1. ZnCa2GeO5 in Pnma: PBEsol cell volume per atom 12.8 Å3/atom
2. Ta2HfC2 in R-3m: PBEsol calculated band gap Eg 0.00 eV
3. W3TeS5 in C2/m: an optimally tuned hybrid with spin-orbit coupling calculated band gap Eg 1.11 eV
4. Al2GaCuS5 in C2: r2SCAN ΔEf -1.00 eV/atom
5. Sr2ErNbO6 in C2/m: r2SCAN (remark: 4f moments left out) net magnetization 0.00 μB per atom
6. MgCu2GeTe4 in I-4, point defect H_i: r2SCAN, against HSE06's band edges donor ionization energy ΔED from the conduction band edge 0.12 eV, acceptor charge transition level referenced to the VBM 0.53 eV, energy separation between the deepest defect level and the nearest band edge 0.12 eV, formation energy of interstitial H⁺ with the Fermi level at the valence band maximum 1.29 eV
7. In2Mg in I4_1/amd, no spin: r2SCAN+rVV10 elastic shear modulus 12.2 GPa, modulus of elasticity 33.7 GPa
8. PtIn32Sb31 in Cm: r2SCAN+rVV10 cell volume per atom 34.4 Å3/atom
9. Pt4BaLi8(310) slab in I4/mmm: r2SCAN surface formation energy 0.78 J m-2
10. HfScLaCaO6 in P2_1: r2SCAN calculated density 6.33 g/cm^3, formation energy with respect to competing phases 5 meV/atom, cohesive energy per atom 7.08 eV/atom
11. V6TcRu in I4/mmm: r2SCAN cell volume per atom 13.2 Å3/atom
12. Al3Th in P6_3/mmc: r2SCAN cell volume per atom 21.2 Å3/atom
13. AuMn2LaTe2O12 in P-1: r2SCAN+U cell volume per atom 13.6 Å3/atom
14. BiMn3IO24Se7 in P1: HSE06 calculated direct gap Eg^dir 2.18 eV, calculated density 4.22 g/cm^3, formation energy with respect to competing phases 37 meV/atom
15. TaTi4Ge3(112) slab in I4/mcm: r2SCAN surface formation energy 2.00 J m-2
16. Sc2CsS3(01-12) slab in P-3m1: r2SCAN workfunction 2.25 eV